## W2SeS3 (Cm)
GFN1-xTB (tight binding) results
volume per atom: 17 Å³ per atom

## monoclinic HfO2(010) (P21/c, No. 14), 10.4 Å thick
DFT-PBE results
CBM depth below vacuum: 2.0 eV
observed: HfO2 (phase not stated): electron affinity 2.7 eV

## monoclinic ordered In0.4Ga0.2Al0.4P (Cm, No. 8), neutral aluminum-on-indium antisite, supercell of 30 atoms
DFT-PBEsol results
average outward breathing displacement of the defect's nearest neighbours: -0.135 Å
largest displacement magnitude among host-lattice atoms: 0.150 Å

## ordered FeSe0.75S0.25, two-dimensional crystal
DFT-PBE results
remark: doubtful
enthalpy of formation: -0.3 eV/atom